{"formula": "Ge3Si4H2Se3Cl6", "sg": "P21/c, monoclinic", "xc": "r2SCAN+rVV10", "net magnetic moment μ [μB per atom]": 0.00}
{"formula": "TiSnWO6", "sg": "Pna21", "xc": "r2SCANh", "net magnetic moment μ [μB per atom]": 0.00}
{"formula": "As2S3", "sg": "Pmn21", "xc": "r2SCAN+rVV10", "net magnetic moment μ [μB per atom]": 0.00}
{"formula": "tantalum vanadium nitride (TaVN)", "sg": "P4/nmm, tetragonal", "xc": "r2SCAN meta-GGA", "net magnetic moment μ [μB per atom]": 0.00}
{"formula": "AgZn3", "sg": "Pmmn", "xc": "r2SCAN meta-GGA", "net magnetic moment μ [μB per atom]": 0.00}
{"formula": "ThCr2Si2-type RbCo2Se2", "sg": "I4/mmm, tetragonal", "xc": "r2SCAN meta-GGA", "net magnetic moment μ [μB per atom]": 0.00}
{"formula": "ordered HgSe0.75S0.25", "sg": "Pmn21, orthorhombic", "xc": "r2SCAN+rVV10", "net magnetic moment μ [μB per atom]": 0.00}
{"formula": "Cs4SnO4", "sg": "P-43n", "xc": "r2SCAN meta-GGA", "net magnetic moment μ [μB per atom]": 0.00}
{"formula": "ordered MgTe0.75S0.25", "sg": "P3m1, trigonal", "xc": "r2SCAN+rVV10", "net magnetic moment μ [μB per atom]": 0.00}
{"formula": "Zn2SiO4", "sg": "R-3", "xc": "r2SCAN meta-GGA", "net magnetic moment μ [μB per atom]": 0.00}
{"formula": "Sm-Pd-Au compound SmPd4Au5", "sg": "P4/m, tetragonal", "xc": "r2SCAN meta-GGA", "remark": "4f moments left out", "net magnetic moment μ [μB per atom]": 0.00}
{"formula": "Au2HgAsP", "sg": "Cmc21, orthorhombic", "xc": "r2SCAN+rVV10", "net magnetic moment μ [μB per atom]": 0.00}
{"formula": "C2F6", "sg": "R-3, rhombohedral", "xc": "r2SCAN+rVV10", "net magnetic moment μ [μB per atom]": 0.00}
{"formula": "ordered Ca3Al2Sb3.5As0.5", "sg": "Pm, monoclinic", "xc": "r2SCAN meta-GGA", "net magnetic moment μ [μB per atom]": 0.00}
{"formula": "Ag3Ru4Te8SeCl", "sg": "Pmn21", "xc": "r2SCAN meta-GGA", "net magnetic moment μ [μB per atom]": 0.00}
{"formula": "Na2LiTaNb2O6", "sg": "R3m, rhombohedral", "xc": "r2SCAN meta-GGA", "net magnetic moment μ [μB per atom]": 0.00}
{"formula": "(NO)(SO3F)", "sg": "R3m, rhombohedral", "xc": "rev-vdW-DF2", "net magnetic moment μ [μB per atom]": 0.00}
{"formula": "actinium rhodium palladium germanide (Ac2Rh3PdGe4)", "sg": "P-4m2, tetragonal", "xc": "r2SCAN meta-GGA", "net magnetic moment μ [μB per atom]": 0.00}
{"formula": "BaCe2O2Te2", "sg": "I4/mmm, tetragonal", "xc": "r2SCAN meta-GGA", "remark": "the magnetic order is undecided", "net magnetic moment μ [μB per atom]": 0.29}
{"formula": "thallium copper hafnium sulfide (TlCuHfS3)", "sg": "Cmcm, orthorhombic", "xc": "r2SCAN meta-GGA", "net magnetic moment μ [μB per atom]": 0.00}
{"formula": "ScZr4C4O", "sg": "I4/m", "xc": "r2SCAN meta-GGA", "net magnetic moment μ [μB per atom]": 0.00}
{"formula": "AlSi3C3N", "sg": "Pmn21, orthorhombic", "xc": "HSE06 hybrid DFT", "net magnetic moment μ [μB per atom]": 0.00}
{"formula": "lanthanum thorium selenide (LaThSe2)", "sg": "P4/mmm, tetragonal", "xc": "GGA-PBEsol", "net magnetic moment μ [μB per atom]": 0.00}
{"formula": "potassium niobium oxide (K2Nb2O5)", "sg": "P4/mmm, tetragonal", "xc": "r2SCAN meta-GGA", "remark": "the magnetic order is undecided", "net magnetic moment μ [μB per atom]": 0.20}
{"formula": "Zn-In-Sn compound Zn2In3Sn", "sg": "P-4m2, tetragonal", "xc": "r2SCAN meta-GGA", "net magnetic moment μ [μB per atom]": 0.00}
{"formula": "aluminum phosphide (AlP)", "sg": "P42/mnm, tetragonal", "xc": "r2SCAN+rVV10", "net magnetic moment μ [μB per atom]": 0.00}
{"formula": "Ni-Be-Ga compound Ni2BeGa", "sg": "P4/mmm, tetragonal", "xc": "r2SCAN meta-GGA", "net magnetic moment μ [μB per atom]": 0.00}
{"formula": "sodium cadmium phosphide (Na4CdP2)", "sg": "C2, monoclinic", "xc": "r2SCAN+rVV10", "net magnetic moment μ [μB per atom]": 0.00}
{"formula": "Ba2SrAl6Si2O16", "sg": "C2, monoclinic", "xc": "r2SCAN meta-GGA", "net magnetic moment μ [μB per atom]": 0.00}
{"formula": "MnSnGeO6", "sg": "P-31c, trigonal", "xc": "r2SCAN+U", "net magnetic moment μ [μB per atom]": 0.00}
{"formula": "gadolinium oxide (Gd2O3)", "sg": "Ia-3, cubic", "xc": "r2SCAN meta-GGA", "remark": "the magnetic order is undecided", "net magnetic moment μ [μB per atom]": 0.00}
{"formula": "LiNbO3-type ZnTiO3", "sg": "R3c, rhombohedral", "xc": "HSE06 hybrid DFT", "net magnetic moment μ [μB per atom]": 0.00}